{"compound": "amorphous ternary oxide containing indium and zinc in a mole ratio of 5 to 1", "system": "hydroxyl's O at interstitial H (charge +1)", "method": "r2SCAN with a full core hole", "remark": "such values missed their lab check; a learned potential made the glass; some sites include a lasting rearrangement of the glass", "E_centroid (O K-edge XAS, 528–548 eV, 1 eV broadening, calibrated to expt. ZnO peak, avg. of 28 sites) [eV]": 539.21, "lowest of 28 site-resolved oxygen K-edge absorption centroids (taken from 528 to 548 eV, spectra broadened by 1 eV and calibrated to the experimental ZnO peak) [eV]": 538.74, "center of gravity of the O K-edge absorption spectrum between 528 and 548 eV (broadened by 1 eV, calibrated against the measured peak of ZnO, highest of 28 sites) [eV]": 539.56, "site-to-site scatter of the normalized first moment of the O K-edge absorption spectrum (1σ, 28 sites) [eV]": 0.21, "E_centroid (O K-edge XAS, 528–548 eV, 1 eV broadening, calibrated to expt. ZnO peak, avg. of the 6 sites bonded to 2 In + 1 Zn) [eV]": 539.20, "mean O K-edge centroid energy for O bonded to 3 In (17 sites, 528–548 eV window, 1 eV broadening, calibrated against the experimental ZnO peak) [eV]": 539.20}